First-principles data

| compound | space group | system | experiment | method | result |
|---|---|---|---|---|---|
| Ge₅SnSTeSe₄ | Cm | - | - | PBEsol | ρ 5.770 g/cm^3; average nearest-neighbor distance ⟨dNN⟩ 2.668 Å; lattice parameter a 17.59 Å; b 3.976 Å; unit-cell edge length c 8.131 Å; β angle of the conventional unit cell 104.3 deg |
| Sn₂Ni | Fmmm | - | - | PBEsol | ρ 8.874 g/cm^3; average nearest-neighbor distance ⟨dNN⟩ 2.734 Å; lattice parameter a 5.496 Å; b 8.952 Å; unit-cell edge length c 9.009 Å; Ni-site bond length averaged over the 10 nearest neighbours 2.738 Å |
| HfTiS4 | I-4 | - | - | PBEsol | ρ 3.770 g/cm^3; average nearest-neighbor distance ⟨dNN⟩ 2.278 Å; unit-cell edge length c 10.18 Å; Hf-site bond length averaged over the 4 nearest neighbours 2.383 Å |
| BiRuCeO | P4/nmm | - | - | PBEsol | ρ 10.24 g/cm^3; average nearest-neighbor distance ⟨dNN⟩ 2.503 Å; lattice parameter a 4.206 Å; unit-cell edge length c 8.548 Å; Bi-site bond length averaged over the 4 nearest neighbours 2.634 Å |
| KBa2O6I | R-3 | -0.8% uniaxial strain along [11-20] | - | HSE06 | ρ 5.450 g/cm^3; average nearest-neighbor distance ⟨dNN⟩ 2.103 Å |
| Ga₂Cu₄N | I4₁/amd | - | - | r2SCAN | ρ 7.584 g/cm^3; average nearest-neighbor distance ⟨dNN⟩ 2.226 Å; lattice parameter a 3.689 Å; unit-cell edge length c 26.23 Å; average first-shell bond length around the Cu site 2.077 Å |
| AlBrI₂ | P-1 | at p = 8 GPa | - | HSE06+D3 | ρ 5.540 g/cm^3; average nearest-neighbor distance ⟨dNN⟩ 2.418 Å; shortest Br–neighbor distance in the first coordination shell 2.340 Å; longest Br bond length in the first coordination shell 2.340 Å; volumetric strain -37.04 % |
| Y4Ag2ZnGa | R-3m | - | - | r2SCAN | ρ 6.264 g/cm^3; average nearest-neighbor distance ⟨dNN⟩ 3.091 Å; lattice parameter a 5.093 Å; unit-cell edge length c 25.01 Å; Ag-site bond length averaged over the 14 nearest neighbours 3.329 Å |
| aluminum oxybromide (AlOBr) | Pmmn | - | - | r²SCAN+D3(BJ) | ρ 4.147 g/cm^3; average nearest-neighbor distance ⟨dNN⟩ 2.059 Å; lattice parameter a 3.277 Å; b 3.605 Å; unit-cell edge length c 8.330 Å; Al-site bond length averaged over the 4 nearest neighbours 1.935 Å |
| AuNi₂Fe | R-3m | - | - | PBEsol | ρ 12.20 g/cm^3; average nearest-neighbor distance ⟨dNN⟩ 2.489 Å; lattice parameter a 2.652 Å; unit-cell edge length c 24.82 Å; Ni-site bond length averaged over the 12 nearest neighbours 2.614 Å |
| CdRh₃La₂ | R-3m | - | - | r2SCAN | ρ 9.585 g/cm^3; average nearest-neighbor distance ⟨dNN⟩ 2.785 Å; lattice parameter a 5.788 Å; unit-cell edge length c 12.52 Å; Cd-site bond length averaged over the 6 nearest neighbours 2.673 Å |
| MoSrS₃ | Pm-3m | - | - | r2SCAN | ρ 4.327 g/cm^3; average nearest-neighbor distance ⟨dNN⟩ 2.573 Å; lattice parameter a 4.753 Å; S-site bond length averaged over the 2 nearest neighbours 2.376 Å |
| MnCd₃S₃Se | Amm2 | - | - | PBEsol | ρ 4.791 g/cm^3; average nearest-neighbor distance ⟨dNN⟩ 2.480 Å; lattice parameter a 4.120 Å; b 8.223 Å; unit-cell edge length c 11.61 Å; Mn-site bond length averaged over the 4 nearest neighbours 2.426 Å |
| Zr2AuAl | I4/mmm | - | - | r2SCAN | ρ 8.772 g/cm^3; average nearest-neighbor distance ⟨dNN⟩ 2.998 Å; lattice parameter a 4.282 Å; unit-cell edge length c 8.393 Å; Zr-site bond length averaged over the 12 nearest neighbours 3.008 Å |
| ErAgS₂ | R-3m | - | - | PBEsol | ρ 7.085 g/cm^3; average nearest-neighbor distance ⟨dNN⟩ 2.713 Å; lattice parameter a 3.980 Å; unit-cell edge length c 17.39 Å; Ag-site bond length averaged over the 6 nearest neighbours 2.723 Å |
| NbTi₃Si₂ | Fmm2 | - | - | r2SCAN | ρ 5.186 g/cm^3; average nearest-neighbor distance ⟨dNN⟩ 2.580 Å; lattice parameter a 4.973 Å; b 8.666 Å; unit-cell edge length c 8.698 Å; Nb-site bond length averaged over the 15 nearest neighbours 2.992 Å |
| Cr₂LuYO₈ | I-4m2 | opposite spins on successive (001) layers | - | r2SCAN | ρ 5.270 g/cm^3; average nearest-neighbor distance ⟨dNN⟩ 1.802 Å |
| In₃AlN₃As | Pm | - | - | r²SCAN+rVV10 | ρ 6.128 g/cm^3; average nearest-neighbor distance ⟨dNN⟩ 2.106 Å; lattice parameter a 5.850 Å; b 3.504 Å; unit-cell edge length c 6.469 Å; β angle of the conventional unit cell 93.47 deg |
| In₅K₇Sb₄O₁₆ | P2 | - | - | PBEsol | ρ 4.771 g/cm^3; average nearest-neighbor distance ⟨dNN⟩ 2.169 Å; lattice parameter a 7.697 Å; b 7.941 Å; unit-cell edge length c 9.061 Å; β angle of the conventional unit cell 91.67 deg |
| Mg₂Hg₅S₇ | R-3m | - | - | r2SCAN | ρ 7.497 g/cm^3; average nearest-neighbor distance ⟨dNN⟩ 2.708 Å; lattice parameter a 3.836 Å; unit-cell edge length c 66.52 Å; S-site bond length averaged over the 6 nearest neighbours 2.724 Å |
| WS₂F₂ | Cmcm | - | - | r²SCAN+rVV10 | ρ 4.701 g/cm^3; average nearest-neighbor distance ⟨dNN⟩ 1.968 Å; unit-cell edge length c 7.778 Å; average first-shell bond length around the S site 2.116 Å |
| TaV₁₅ | Cmmm | - | - | r2SCAN | ρ 7.197 g/cm^3; average nearest-neighbor distance ⟨dNN⟩ 2.568 Å; lattice parameter a 6.018 Å; b 8.505 Å; unit-cell edge length c 8.521 Å; Ta-site bond length averaged over the 8 nearest neighbours 2.650 Å |
| AlPt₂Ti | Fm-3m | - | - | r2SCAN | ρ 12.70 g/cm^3; average nearest-neighbor distance ⟨dNN⟩ 2.703 Å; lattice parameter a 6.241 Å; Ti-site bond length averaged over the 8 nearest neighbours 2.703 Å |
| GaAlB2As4 | Ima2 | - | - | HSE06 | ρ 4.798 g/cm^3; average nearest-neighbor distance ⟨dNN⟩ 2.186 Å; lattice parameter a 7.405 Å; b 7.488 Å; unit-cell edge length c 10.44 Å |
| SbAl₂B₂As₅ | R3m | - | - | r2SCAN | ρ 4.615 g/cm^3; average nearest-neighbor distance ⟨dNN⟩ 2.274 Å; lattice parameter a 3.721 Å; unit-cell edge length c 51.49 Å; Sb-site bond length averaged over the 4 nearest neighbours 2.809 Å |
| Li2ThN2 | P-3m1 | - | Li2ThN2 (P-3): density 6.95 g/cm³ (X-ray density) | HSE06 | ρ 7.085 g/cm^3; average nearest-neighbor distance ⟨dNN⟩ 2.101 Å; lattice parameter a 3.673 Å; unit-cell edge length c 5.496 Å; N-site bond length averaged over the 7 nearest neighbours 2.343 Å |
| CrLiK₂H₆ | P-3m1 | - | - | PBEsol | ρ 1.738 g/cm^3; average nearest-neighbor distance ⟨dNN⟩ 1.976 Å; lattice parameter a 5.657 Å; unit-cell edge length c 4.935 Å; K-site bond length averaged over the 18 nearest neighbours 3.151 Å |
| Zn₃Mg₃Se₅Te | P3m1 | - | - | r2SCAN | ρ 4.305 g/cm^3; average nearest-neighbor distance ⟨dNN⟩ 2.515 Å; lattice parameter a 4.159 Å; unit-cell edge length c 20.38 Å; Zn-site bond length averaged over the 4 nearest neighbours 2.538 Å |
| TiGeO4 | I-4m2 | - | - | r2SCAN | ρ 4.627 g/cm^3; average nearest-neighbor distance ⟨dNN⟩ 1.897 Å; lattice parameter a 3.709 Å; unit-cell edge length c 9.627 Å; Ge-site bond length averaged over the 6 nearest neighbours 1.894 Å |
| TiHfN₂ | Pmmn | - | - | r2SCAN | ρ 9.942 g/cm^3; average nearest-neighbor distance ⟨dNN⟩ 2.162 Å; lattice parameter a 3.115 Å; b 4.395 Å; unit-cell edge length c 6.206 Å; Ti-site bond length averaged over the 6 nearest neighbours 2.189 Å |
| NiAgPd2Sn2 | P3m1 | - | - | PBEsol | ρ 10.55 g/cm^3; average nearest-neighbor distance ⟨dNN⟩ 2.649 Å; lattice parameter a 4.466 Å; unit-cell edge length c 5.620 Å; Sn-site bond length averaged over the 14 nearest neighbours 2.984 Å |
| Ag₂BeGeSe₄ | Aem2 | - | - | r2SCAN | ρ 5.444 g/cm^3; average nearest-neighbor distance ⟨dNN⟩ 2.327 Å; lattice parameter a 8.285 Å; b 8.282 Å; unit-cell edge length c 10.90 Å |